Relaxed structures from a DFT study of CNH adsorbed on Al/Cu-terminated θ-CuAl2(101)

They can include metastable forms and reference structures, such as a clean host or a free molecule. Learned potentials proposed many of the starting structures, and made any amorphous part.

A slab (Al48CCu24HN), relaxed in rev-vdW-DF2 with the first 30 atoms held:
75
Lattice="12.0884 0 0 -3.0221 11.6434 0 0 0 22.5" pbc="T T F"
Al 3.979 2.763 6
Al 10.023 2.763 6
Al 0.957 6.644 6
Al 7.001 6.644 6
Al -2.065 10.525 6
Al 3.979 10.525 6
Cu 0 1.254 6.348
Cu 6.044 1.254 6.348
Cu 3.022 5.135 6.348
Cu 9.066 5.135 6.348
Cu 0 9.016 6.348
Cu 6.044 9.016 6.348
Al 0.957 3.626 6.696
Al 7.001 3.626 6.696
Al 3.979 7.507 6.696
Al 10.023 7.507 6.696
Al 0.957 11.388 6.696
Al 7.001 11.388 6.696
Al 2.065 1.235 7.896
Al 8.11 1.235 7.896
Al -0.957 5.116 7.896
Al 5.088 5.116 7.896
Al 2.065 8.997 7.896
Al 8.11 8.997 7.896
Cu 3.022 3.607 8.244
Cu 9.066 3.607 8.244
Cu 0 7.488 8.244
Cu 6.044 7.488 8.244
Cu 3.022 11.369 8.244
Cu 9.066 11.369 8.244
Al 5.058 2.087 8.584
Al 11.134 2.104 8.579
Al 2.067 5.956 8.62
Al 8.11 5.964 8.571
Al -1.002 9.84 8.611
Al 5.067 9.847 8.582
Al 7.004 3.557 9.735
Al 6.973 11.358 9.724
Al 0.973 3.57 9.753
Al 3.997 7.44 9.797
Al 10.02 7.456 9.802
Al 0.978 11.325 9.763
Cu 3.012 2.045 10.136
Cu 9.068 2.057 10.13
Cu 6.053 5.901 10.103
Cu -0.007 5.926 10.151
Cu 3.045 9.813 10.17
Cu 8.998 9.812 10.204
Al 6.983 8.274 10.441
Al 0.955 0.51 10.511
Al 7.006 0.552 10.488
Al 10.123 4.323 10.464
Al 3.981 4.422 10.524
Al 0.959 8.246 10.502
Al 5.04 2.055 11.648
Al 8.122 5.73 11.601
Al -1.001 9.778 11.629
Al 11.099 1.98 11.706
Al 2.075 5.866 11.689
Cu 3.076 0.43 12.021
Cu 9.033 0.537 12.037
Cu 0.061 4.286 12.037
Cu 6.042 4.394 12.045
Cu 3.01 8.154 12.026
Al 4.892 9.955 11.956
Cu 9.102 8.085 12.103
Al 1.718 2.53 12.333
Al 7.703 2.615 12.332
Al 5.201 6.878 12.331
Al 7.833 10.627 12.32
Al -1.327 6.337 12.351
C 6.311 8.56 12.392
Al 1.661 10.254 12.368
N 7.512 8.933 13.146
H 7.449 8.749 14.151

A slab (Al48CCu24HN), relaxed in rev-vdW-DF2 with the first 30 atoms held:
75
Lattice="12.0884 0 0 -3.0221 11.6434 0 0 0 22.5" pbc="T T F"
Al 3.979 2.763 6
Al 10.023 2.763 6
Al 0.957 6.644 6
Al 7.001 6.644 6
Al -2.065 10.525 6
Al 3.979 10.525 6
Cu 0 1.254 6.348
Cu 6.044 1.254 6.348
Cu 3.022 5.135 6.348
Cu 9.066 5.135 6.348
Cu 0 9.016 6.348
Cu 6.044 9.016 6.348
Al 0.957 3.626 6.696
Al 7.001 3.626 6.696
Al 3.979 7.507 6.696
Al 10.023 7.507 6.696
Al 0.957 11.388 6.696
Al 7.001 11.388 6.696
Al 2.065 1.235 7.896
Al 8.11 1.235 7.896
Al -0.957 5.116 7.896
Al 5.088 5.116 7.896
Al 2.065 8.997 7.896
Al 8.11 8.997 7.896
Cu 3.022 3.607 8.244
Cu 9.066 3.607 8.244
Cu 0 7.488 8.244
Cu 6.044 7.488 8.244
Cu 3.022 11.369 8.244
Cu 9.066 11.369 8.244
Al 5.059 2.088 8.568
Al 11.113 2.088 8.603
Al 2.036 5.965 8.586
Al 8.101 5.98 8.581
Al -0.961 9.847 8.639
Al 5.06 9.823 8.586
Al 6.986 3.605 9.695
Al 3.978 7.441 9.737
Al 0.989 3.571 9.773
Al 10.027 7.467 9.752
Al 6.999 11.342 9.766
Al 0.986 11.351 9.802
Cu 9.034 2.054 10.146
Cu -0.025 5.924 10.141
Cu 3.064 2.053 10.211
Cu 6.027 5.92 10.151
Cu 2.995 9.796 10.153
Cu 9.039 9.817 10.174
Al 7.016 0.494 10.347
Al 0.893 0.515 10.492
Al 3.969 4.422 10.495
Al 10.004 4.408 10.496
Al 7.055 8.208 10.489
Al 0.93 8.275 10.514
Al 5.035 9.614 11.642
Al 11.001 1.995 11.682
Al 8.051 5.845 11.701
Al 1.992 5.899 11.656
Al -0.972 9.736 11.717
Cu 2.905 0.4 12.003
Al 5.009 2.008 12.014
Cu -0.01 4.307 12.021
Cu 2.984 8.221 12.045
Cu 9.073 8.186 12.048
Cu 8.919 0.355 12.083
Cu 5.991 4.342 12.051
Al 7.768 2.726 12.243
C 6.863 0.912 12.297
Al -1.341 6.435 12.321
Al 4.656 6.449 12.336
Al 7.649 10.268 12.337
Al 1.561 2.474 12.371
Al 1.822 10.48 12.386
N 5.79 0.411 13.118
H 5.947 0.502 14.13

A slab (Al48CCu24HN), relaxed in rev-vdW-DF2 with the first 30 atoms held:
75
Lattice="12.0884 0 0 -3.0221 11.6434 0 0 0 22.5" pbc="T T F"
Al 3.979 2.763 6
Al 10.023 2.763 6
Al 0.957 6.644 6
Al 7.001 6.644 6
Al -2.065 10.525 6
Al 3.979 10.525 6
Cu 0 1.254 6.348
Cu 6.044 1.254 6.348
Cu 3.022 5.135 6.348
Cu 9.066 5.135 6.348
Cu 0 9.016 6.348
Cu 6.044 9.016 6.348
Al 0.957 3.626 6.696
Al 7.001 3.626 6.696
Al 3.979 7.507 6.696
Al 10.023 7.507 6.696
Al 0.957 11.388 6.696
Al 7.001 11.388 6.696
Al 2.065 1.235 7.896
Al 8.11 1.235 7.896
Al -0.957 5.116 7.896
Al 5.088 5.116 7.896
Al 2.065 8.997 7.896
Al 8.11 8.997 7.896
Cu 3.022 3.607 8.244
Cu 9.066 3.607 8.244
Cu 0 7.488 8.244
Cu 6.044 7.488 8.244
Cu 3.022 11.369 8.244
Cu 9.066 11.369 8.244
Al 5.062 2.081 8.579
Al 11.104 2.082 8.602
Al 2.039 5.968 8.58
Al 8.11 5.985 8.58
Al -0.959 9.85 8.627
Al 5.071 9.822 8.57
Al 6.991 3.582 9.731
Al 3.988 7.431 9.733
Al 7.009 11.334 9.749
Al 0.964 3.578 9.76
Al 10.037 7.464 9.76
Al 0.994 11.338 9.802
Cu -0.013 5.932 10.141
Cu 6.049 5.925 10.136
Cu 3.008 9.787 10.149
Cu 3.004 2.057 10.155
Cu 9.02 2.057 10.165
Cu 9.055 9.823 10.174
Al 7.063 0.422 10.414
Al 0.926 0.503 10.519
Al 3.969 4.446 10.48
Al 10.027 4.403 10.499
Al 7.076 8.213 10.482
Al 0.942 8.285 10.528
Al 5.069 9.629 11.597
Al 11.037 2.003 11.676
Al 5.032 2.082 11.67
Al 2.004 5.9 11.658
Al 8.081 5.87 11.687
Al -0.942 9.778 11.71
Cu 3.018 0.44 12.005
Cu 9.011 0.386 12.041
Cu 0.014 4.31 12.024
Cu 6.051 4.357 12.027
Cu 3.013 8.208 12.031
Cu 9.109 8.198 12.05
Al 7.769 2.658 12.339
Al -1.322 6.428 12.332
Al 4.684 6.444 12.336
Al 7.668 10.256 12.342
C 6.734 0.909 12.438
Al 1.606 2.487 12.364
Al 1.869 10.477 12.432
N 6.067 0.077 13.3
H 6.428 0.03 14.259

A slab (Al48CCu24HN), relaxed in rev-vdW-DF2 with the first 30 atoms held:
75
Lattice="12.0884 0 0 -3.0221 11.6434 0 0 0 22.5" pbc="T T F"
Al 3.979 2.763 6
Al 10.023 2.763 6
Al 0.957 6.644 6
Al 7.001 6.644 6
Al -2.065 10.525 6
Al 3.979 10.525 6
Cu 0 1.254 6.348
Cu 6.044 1.254 6.348
Cu 3.022 5.135 6.348
Cu 9.066 5.135 6.348
Cu 0 9.016 6.348
Cu 6.044 9.016 6.348
Al 0.957 3.626 6.696
Al 7.001 3.626 6.696
Al 3.979 7.507 6.696
Al 10.023 7.507 6.696
Al 0.957 11.388 6.696
Al 7.001 11.388 6.696
Al 2.065 1.235 7.896
Al 8.11 1.235 7.896
Al -0.957 5.116 7.896
Al 5.088 5.116 7.896
Al 2.065 8.997 7.896
Al 8.11 8.997 7.896
Cu 3.022 3.607 8.244
Cu 9.066 3.607 8.244
Cu 0 7.488 8.244
Cu 6.044 7.488 8.244
Cu 3.022 11.369 8.244
Cu 9.066 11.369 8.244
Al 5.074 2.084 8.589
Al 11.121 2.096 8.586
Al 2.041 5.968 8.57
Al 8.106 5.981 8.587
Al -0.98 9.847 8.612
Al 5.068 9.822 8.576
Al 3.996 7.41 9.717
Al 7.01 11.348 9.749
Al 0.979 3.575 9.752
Al 7.004 3.568 9.76
Al 10.013 7.47 9.762
Al 0.983 11.324 9.77
Cu 3.037 2.034 10.148
Cu 9.057 2.086 10.142
Cu -0.02 5.938 10.145
Cu 6.049 5.919 10.155
Cu 3.036 9.763 10.155
Cu 9.012 9.83 10.192
Al 7.142 0.403 10.333
Al 0.985 0.491 10.532
Al 4.031 4.347 10.505
Al 10.039 4.409 10.496
Al 0.931 8.28 10.528
Al 6.956 8.255 10.512
Al 11.108 2.028 11.637
Al 2.03 5.831 11.607
Al 8.072 5.864 11.671
Al -0.975 9.775 11.705
Al 5.064 1.959 11.836
Cu 3.08 0.431 12.041
Cu 9.133 0.505 12.025
Cu 0.027 4.317 12.023
Cu 6.069 4.297 12.042
Cu 3.002 8.109 11.965
Cu 9.044 8.204 12.05
Al 4.758 9.893 12.184
C 6.866 0.711 12.318
Al -1.359 6.43 12.332
Al 4.698 6.395 12.333
Al 1.67 2.515 12.357
Al 7.733 2.577 12.386
Al 7.547 10.219 12.365
Al 1.861 10.453 12.372
N 3.515 11.196 13.159
H 3.563 11.4 14.164

A slab (Al48CCu24HN), relaxed in rev-vdW-DF2 with the first 30 atoms held:
75
Lattice="12.0884 0 0 -3.0221 11.6434 0 0 0 22.5" pbc="T T F"
Al 3.979 2.763 6
Al 10.023 2.763 6
Al 0.957 6.644 6
Al 7.001 6.644 6
Al -2.065 10.525 6
Al 3.979 10.525 6
Cu 0 1.254 6.348
Cu 6.044 1.254 6.348
Cu 3.022 5.135 6.348
Cu 9.066 5.135 6.348
Cu 0 9.016 6.348
Cu 6.044 9.016 6.348
Al 0.957 3.626 6.696
Al 7.001 3.626 6.696
Al 3.979 7.507 6.696
Al 10.023 7.507 6.696
Al 0.957 11.388 6.696
Al 7.001 11.388 6.696
Al 2.065 1.235 7.896
Al 8.11 1.235 7.896
Al -0.957 5.116 7.896
Al 5.088 5.116 7.896
Al 2.065 8.997 7.896
Al 8.11 8.997 7.896
Cu 3.022 3.607 8.244
Cu 9.066 3.607 8.244
Cu 0 7.488 8.244
Cu 6.044 7.488 8.244
Cu 3.022 11.369 8.244
Cu 9.066 11.369 8.244
Al 5.087 2.089 8.618
Al 11.083 2.073 8.598
Al 2.052 5.969 8.578
Al 8.09 5.966 8.588
Al 5.057 9.837 8.574
Al -0.971 9.854 8.578
Al 0.956 3.559 9.749
Al 10.036 7.453 9.735
Al 6.998 11.327 9.718
Al 7.031 3.595 9.784
Al 3.994 7.449 9.754
Al 0.962 11.33 9.764
Cu 2.989 2.041 10.149
Cu 0.003 5.914 10.12
Cu 2.997 9.793 10.146
Cu 9.048 9.8 10.13
Cu 9.011 2.065 10.189
Cu 6.05 5.928 10.174
Al 0.949 0.492 10.501
Al 7.009 0.455 10.469
Al 3.979 4.359 10.514
Al 9.999 4.423 10.486
Al 0.961 8.253 10.501
Al 7.002 8.259 10.521
Al 11.062 1.981 11.627
Al 2.005 5.88 11.649
Al 5.036 9.734 11.644
Al -0.993 9.767 11.644
Al 4.989 1.93 11.685
Al 8.089 6.028 11.761
Cu 3.003 0.414 12.037
Cu 9.092 0.368 11.974
Cu 5.992 4.244 12.041
Cu -0.026 4.309 12.024
Cu 3.019 8.19 12.035
Cu 9.126 8.233 12.032
Al 1.622 2.505 12.343
Al 4.65 6.395 12.323
Al -1.21 6.535 12.31
Al 1.664 10.298 12.349
Al 7.721 10.283 12.334
Al 7.596 2.287 12.428
C 7.718 4.471 12.951
N 8.272 3.554 13.709
H 9.204 3.723 14.119
